First-principles data

r2SCAN+rVV10 predicts that C$_{10}$H$_{11}$F$_3$O$_2$S (P2$_1$, #4) has a hull distance of 233 meV atom⁻¹, an atomisation energy per atom of 4.68 eV atom⁻¹ and a calculated density of 1.62 g/cm3.